Computed values

| compound | case | method | remark | Et − Ev (+1/0), ZnO [eV] | Et − Ev (0/-1), ZnO [eV] |
|---|---|---|---|---|---|
| Zn vacancy near the interface of amorphous Al2O3 on ZnO(11-20) | in the ZnO, 2.3 Å away from interface 1 | HISS | one site in one model; a metastable level in HSE06; the same calculation in HSE06 missed its lab check | 2.11 | 1.36 |